Simulation summary

LDA gives lithium substituting for copper (next to 6 Al and 4 Co) in CoCuAl$_2$ (Cmmm, #65) (1/9 substitution) (remark: doubtful) a density of states within about 0.4 eV of the Fermi energy of 0.623 states/eV per atom.
r2SCAN gives gallium substituting for lithium (next to 4 Li, 1 Na and 3 Sc) in NaLi$_6$Sc (R$\bar{3}$m, #166) (1/24 substitution) a density of states within about 0.4 eV of the Fermi energy of 0.650 states/eV per atom.